Calculated properties

[r2SCAN] α-VAgO3 (C2/c): mean electron mass = 2.70 m_e
[r2SCAN+U] PdMnSr2O6 (R-3): mean electron mass = 0.90 m_e
[r2SCAN] ZnLi4TeO6 (C2): mean electron mass = 0.59 m_e
[r2SCAN+U+rVV10] V2TlCs3Br9 (C2/m): mean electron mass = 33.00 m_e
[r2SCAN] TiHfK2O5 (Cmc2_1): mean electron mass = 10.00 m_e
[r2SCAN+rVV10] EuCaBr4 (P2/m): mean electron mass = 0.81 m_e
[r2SCAN+rVV10] C8H6O4 (P2_1/c): mean electron mass = 2.50 m_e
[r2SCAN+rVV10] ScAgI4 (P2/m): mean electron mass = 1.30 m_e
[r2SCAN+rVV10] Bi2Yb2KCs (P4mm): mean electron mass = 0.57 m_e
[r2SCAN] Rb2GeO2S (P-1): mean electron mass = 0.43 m_e
[r2SCAN+rVV10] PtPbH2F8 (C2/m): mean electron mass = 1.90 m_e
[r2SCAN+rVV10] Na2IrH7 (C2/c): mean electron mass = 0.64 m_e
[r2SCAN] FeLiCs2H6 (P-3m1): mean electron mass = 5.40 m_e
[r2SCAN+rVV10] TiNaKS3 (Cmcm): mean electron mass = 0.91 m_e
[r2SCAN] Np3Ba4KO12 (Im-3m): mean electron mass = 45.00 m_e
[r2SCAN+rVV10] orthorhombic Sb2Se3: mean electron mass = 0.19 m_e; vs experiment: electron mass = 2.2 m_e